Computed values

Lu4Na4Se5S3 [Cm, no. 8]; PET-OMAD-S (machine-learned potential); V/N: 23.2 Å^3/atom
Al8CuAgW2 [P312, no. 149], Ta_W center (next to 9 Al and 3 Cu), 1 out of 6; HSE06 hybrid DFT; density of states within about 0.4 eV of the Fermi energy: 0.364 states/eV per atom
boron monoselenide (BSe) [R3m, no. 160], two-dimensional structure, layer number N = 1; r2SCAN meta-GGA; calculated smallest valence-to-conduction band gap at the same k-point: 3.612 eV
Ni4CoHf [F-43m, no. 216]; GGA-PBEsol; density of states within about 0.4 eV of the Fermi energy: 1.286 states/eV per atom; degree of spin polarisation around E_F: -46.77 %; largest local magnetic moment (spin contribution): 1.540 Bohr magnetons
MoTa5 [Cmmm, no. 65], (010) facet, 20.8 Å thick film; N12; density of states within about 0.2 eV of the Fermi energy: 1.175 states/eV per atom
Np2Pd2In [P4/mbm], (100) surface, 7.5 Å film; DFT-LDA (remark: not the ground state; doubtful); density of states within about 0.2 eV of the Fermi energy: 3.742 states/eV per atom
manganese aluminum (MnAl) [Pm-3m, no. 221], (110) facet, 6.2 Å thick film; HSE06 hybrid DFT; total magnetic moment per atom: 1.92 μB per atom
HfTaB4 [P6/mmm]; r2SCAN meta-GGA; a-axis lattice constant: 3.114 Å; cell parameter along the c axis: 6.763 Å
MgLa4Zn [P4/mmm], neutral Zn vacancy, 24-atom cell, from the pure elements; r2SCAN meta-GGA; defect formation enthalpy ΔH_f: 1.18 eV
Ga2CaBaSi2 [P6_3/mmc, no. 194], V_Ca^× center, 36-site supercell, all Δμ = 0 relative to the elemental phases; HSE06 hybrid DFT (remark: doubtful: it includes the strain energy of another functional's geometry); defect formation enthalpy ΔH_f: 2.40 eV
NiZrGe [P4/nmm, no. 129], (001) facet, 12.8 Å thick film; HSEsol; calculated energy gap: 0.00 eV
Cu4PdY5 [P4/mmm, no. 123], (101) facet, 10.1 Å thick film; HSE06 hybrid DFT (remark: doubtful: it includes the strain energy of another functional's geometry); surface formation energy: 1.34 J/m²
InKTe2 [I4/mcm, no. 140], V_K^× center, 32-site supercell, all Δμ = 0 relative to the elemental phases; r2SCAN meta-GGA; defect formation enthalpy ΔH_f: 3.11 eV
SrCaScAg4Ge3 [I212121]; GGA-PBEsol; density of states within about 0.4 eV of the Fermi energy: 0.450 states/eV per atom; energy of mixing ΔE_mix (reference states: Ca2ScAg4Ge3 and Sr2ScAg4Ge3, both in space group P-4m2): 2.486 meV/atom
ordered In0.875Ga0.125Sb [Pmm2, no. 25], Ga_Sb^× center (site 2 of 6), 32-site supercell, all Δμ = 0 relative to the elemental phases; PET-MAD-S 1.6 (machine-learned potential); defect formation enthalpy ΔH_f: 1.26 eV
SnTaSe2 [P-6m2, no. 187]; GGA-PBEsol (remark: without LO-TO splitting); highest Γ-point phonon frequency: 282 cm^-1